| Formula | Case | Method | Remark | ΔE_rxn (electronic) [eV] | Thermodynamic driving force as ΔG of reaction at 200 °C, each gas at 1 bar [eV] | Thermodynamic driving force as ΔG of reaction at 300 °C, each gas at 1 bar [eV] | Thermodynamic driving force as ΔG of reaction at 400 °C, each gas at 1 bar [eV] |
|---|---|---|---|---|---|---|---|
| reaction Ni(iPr-amd)2(g) + 4 SiH3Cl(g) → NiSi2(s) + 2 CH3CH(CH3)NCCH2(g) + 2 SiCl2(g) + 2 CH3CN(g) + C2H2(g) + 10 H2(g) | iPr-amd: N,N'-diisopropylacetamidinate | optB88-vdW//rev-vdW-DF2 | this method missed its lab check, putting depositions too far uphill | 10.04 | 0.35 | -1.34 | -3.05 |
| reaction MoH2(EtCp)2(g) + 4 chd(g) → Mo(s) + 4 C6H6(g) + 7 C2H4(g) | chd: 1,3-cyclohexadiene | r²SCAN+rVV10//rev-vdW-DF2 | this method missed its lab check, putting depositions too far uphill | 2.10 | -2.80 | -3.75 | -4.69 |